Task: estimate the r2SCAN+SOC result for Pt3CuAl2 [P4/mmm, No. 123] (remark: doubtful: it includes the strain energy of another functional's geometry).
Answer: formation energy -0.78 eV/atom

Q: What does r2SCAN give for neutral He at an interstitial site in Nb14WRh [Cmmm, No. 65] (32-atom simulation cell)?
A: The largest shift of a host atom is 0.164 Å.

Task: estimate the BEEF-vdW result for Ba2NdCu2NbO8 [P4/mmm, No. 123].
Answer: density of states within about 0.4 eV of the Fermi level 0.418 states/eV per atom, spin polarisation near the Fermi level 67.56 % and largest spin moment on one atom 2.761 μB
As measured, Ba2NdCu2NbO8 (phase not stated) has an ordered moment of 0.74 μB (powder, for Nd, along c, saturation moment, neutron diffraction).

Task: estimate the PET-OMAD-S (machine-learned potential) result for Y3Sc3RhSi2 [P-62m, No. 189].
Answer: bulk modulus 76 GPa